[revPBE+D3(BJ)] trigonal AlB₃N₃As (P3m1, no. 156), P = 1 GPa: D(E) averaged from about 0.2 eV below to about 0.2 eV above EF = 0.211 states/eV per atom
[LDA] PdCuAuGe (F-43m), at 5 GPa: D(E) averaged from about 0.2 eV below to about 0.2 eV above EF = 0.293 states/eV per atom, mean Fermi velocity ⟨vF⟩ = 9.303 10⁵ m/s
[PBEsol] monoclinic ordered Ta₀.₇₅Nb₀.₂₅C (C2/m, no. 12), +0.5% [001] uniaxial strain: D(E) averaged from about 0.2 eV below to about 0.2 eV above EF = 0.332 states/eV per atom
[PBE] antiperovskite Mn₃GaC: D(E) averaged from about 0.2 eV below to about 0.2 eV above EF = 0.786 states/eV per atom, DOS spin polarization near EF = -39.97 %, largest on-site spin moment = 1.417 Bohr magnetons, ħω_p (directional average) = 3.389 eV, mean ρ0 × λ over crystal directions = 11.62 10⁻¹⁶ Ω m² [lab value: ordered moment = 1.8 μB (cubic, for Mn, 4.2 K)]
[r2SCAN+SOC] tetragonal Pt₂CuAl₆ (I4/mmm, no. 139): D(E) averaged from about 0.2 eV below to about 0.2 eV above EF = 0.347 states/eV per atom
[r2SCAN] Co2Ir (I4/mmm) (remark: not the ground state): D(E) averaged from about 0.2 eV below to about 0.2 eV above EF = 0.951 states/eV per atom, mean Fermi velocity ⟨vF⟩ = 4.237 10⁵ m/s, DOS spin polarization near EF = -46.72 %, largest on-site spin moment = 1.996 Bohr magnetons
[revPBE] hexagonal LuS (P6₃/mmc, no. 194): D(E) averaged from about 0.2 eV below to about 0.2 eV above EF = 0.575 states/eV per atom, mean Fermi velocity ⟨vF⟩ = 4.695 10⁵ m/s
[PBE] rhombohedral Bi₂RuFeO₆ (R3, no. 146): D(E) averaged from about 0.2 eV below to about 0.2 eV above EF = 0.729 states/eV per atom, DOS spin polarization near EF = 28.66 %, largest on-site spin moment = 3.682 Bohr magnetons
[r2SCAN] L21 NbRu₂Al: D(E) averaged from about 0.2 eV below to about 0.2 eV above EF = 0.041 states/eV per atom
[PBEsol+SOC] rhombohedral LiAlPCl (R3m, no. 160), same cell size and shape as LiAlPBr: D(E) averaged from about 0.2 eV below to about 0.2 eV above EF = 0.418 states/eV per atom, mean Fermi velocity ⟨vF⟩ = 2.204 10⁵ m/s
[r2SCAN] WC-type NbN: D(E) averaged from about 0.2 eV below to about 0.2 eV above EF = 0.085 states/eV per atom, total energy with respect to the P63/mmc structure = -22.36 meV per atom
[AM05] orthorhombic Hf₂Ti₇ (Amm2, no. 38), +3% [100] uniaxial strain, lateral dimensions fixed: D(E) averaged from about 0.2 eV below to about 0.2 eV above EF = 0.984 states/eV per atom, E(ε) − E(0) = 11.31 meV per atom, uniaxial stress (tension positive) = 6.851 GPa
[PBEsol] tetragonal CdSnO₂ (P4/nmm, no. 129), P = 3 GPa: D(E) averaged from about 0.2 eV below to about 0.2 eV above EF = 0.191 states/eV per atom
[PBEsol] trigonal PdAs₂O₆ (P3̄1m, no. 162), same cell size and shape as NiAs₂O₆: D(E) averaged from about 0.2 eV below to about 0.2 eV above EF = 0.405 states/eV per atom, arithmetic mean of the Voigt and Reuss shear moduli = 45.48 GPa, modulus of elasticity (Hill average) = 128.6 GPa, second-order elastic constant C11 = 418.9 GPa, second-order elastic constant C12 = 253.7 GPa, second-order elastic constant C13 = 171.5 GPa
[LDA] orthorhombic ZrAlB₄ (Pmmm, no. 47), biaxially strained by -1% in the (001) plane: D(E) averaged from about 0.2 eV below to about 0.2 eV above EF = 0.147 states/eV per atom, E(ε) − E(0) = 2.992 meV per atom, mean in-plane stress σ∥ (positive = tensile) = -5.531 GPa
[PBE] orthorhombic Ag₅CuIn₂ (Pmm2, no. 25), +3% [010] uniaxial strain: D(E) averaged from about 0.2 eV below to about 0.2 eV above EF = 0.337 states/eV per atom, E(ε) − E(0) = 2.711 meV per atom, uniaxial stress (tension positive) = 1.124 GPa
[PBEsol] CsCl-type PdIn, -3% [110] uniaxial strain: D(E) averaged from about 0.2 eV below to about 0.2 eV above EF = 0.342 states/eV per atom, mean Fermi velocity ⟨vF⟩ = 10.47 10⁵ m/s, E(ε) − E(0) = 4.986 meV per atom, uniaxial stress (tension positive) = -2.314 GPa
[PBEsol] rhombohedral ordered Ga₀.₅Al₀.₅ (R3̄m, no. 166), biaxially strained by +3% in the (101̄0) plane: D(E) averaged from about 0.2 eV below to about 0.2 eV above EF = 0.394 states/eV per atom, mean in-plane stress σ∥ (positive = tensile) = 0.114 GPa
[PBEsol] trigonal NbSiC₂ (P3m1, no. 156), biaxially strained by +2% in the (0001) plane: D(E) averaged from about 0.2 eV below to about 0.2 eV above EF = 0.313 states/eV per atom, E(ε) − E(0) = 9.678 meV per atom, mean in-plane stress σ∥ (positive = tensile) = 6.677 GPa
[PBEsol] monoclinic Si₅C₃ (Pm, no. 6), -1% [100] uniaxial strain: D(E) averaged from about 0.2 eV below to about 0.2 eV above EF = 0.143 states/eV per atom, E(ε) − E(0) = 1.233 meV per atom, uniaxial stress (tension positive) = -2.904 GPa
[PBE] cubic TiSi (Fm3̄m, no. 225): D(E) averaged from about 0.2 eV below to about 0.2 eV above EF = 0.294 states/eV per atom, mean Fermi velocity ⟨vF⟩ = 3.491 10⁵ m/s
[r2SCAN] trigonal RhCo₂Ni (P3m1, no. 156): D(E) averaged from about 0.2 eV below to about 0.2 eV above EF = 0.830 states/eV per atom, mean Fermi velocity ⟨vF⟩ = 3.515 10⁵ m/s, DOS spin polarization near EF = -60.74 %, largest on-site spin moment = 1.977 Bohr magnetons
[PBEsol] L12 AuCu3 (Pm-3m): D(E) averaged from about 0.2 eV below to about 0.2 eV above EF = 0.285 states/eV per atom, mean Fermi velocity ⟨vF⟩ = 8.274 10⁵ m/s
[PBEsol] RuIr3GeSi3 (R3): D(E) averaged from about 0.2 eV below to about 0.2 eV above EF = 0.548 states/eV per atom
[LDA] tetragonal Ni₂Al₅ (I4/mmm, no. 139), +2.4% [110] uniaxial strain, lateral dimensions fixed: D(E) averaged from about 0.2 eV below to about 0.2 eV above EF = 0.312 states/eV per atom, uniaxial stress (tension positive) = 4.683 GPa
[WC] CePtGa3 (I-4m2) (remark: doubtful): D(E) averaged from about 0.2 eV below to about 0.2 eV above EF = 1.401 states/eV per atom, DOS spin polarization near EF = 59.98 %
[optB88-vdW] AlInGa2Sb4 (P222) (remark: doubtful): D(E) averaged from about 0.2 eV below to about 0.2 eV above EF = 0.412 states/eV per atom
[r2SCAN] orthorhombic ordered Ta₀.₆Nb₀.₄N (Amm2, no. 38), biaxially strained by +0.5% in the (001) plane: D(E) averaged from about 0.2 eV below to about 0.2 eV above EF = 0.036 states/eV per atom, E(ε) − E(0) = 1.336 meV per atom, mean in-plane stress σ∥ (positive = tensile) = 3.886 GPa
[BLYP] tetragonal ScGeGaTe₄ (I4̄m2, no. 119): D(E) averaged from about 0.2 eV below to about 0.2 eV above EF = 0.537 states/eV per atom
[PBEsol] orthorhombic Fe₄Co₃Pt (Cmmm, no. 65), +2% [010] uniaxial strain, lateral dimensions fixed: D(E) averaged from about 0.2 eV below to about 0.2 eV above EF = 0.884 states/eV per atom, DOS spin polarization near EF = -60.02 %, largest on-site spin moment = 2.747 Bohr magnetons, E(ε) − E(0) = 4.569 meV per atom, uniaxial stress (tension positive) = 6.062 GPa
[PBE+D3(BJ)] hexagonal LiCu₂ (P6/mmm, no. 191): D(E) averaged from about 0.2 eV below to about 0.2 eV above EF = 0.277 states/eV per atom, mean Fermi velocity ⟨vF⟩ = 9.984 10⁵ m/s
[rSCAN] trigonal WReS₃Se (P3m1, no. 156): D(E) averaged from about 0.2 eV below to about 0.2 eV above EF = 0.356 states/eV per atom, DOS spin polarization near EF = 62.04 %, largest on-site spin moment = 0.678 Bohr magnetons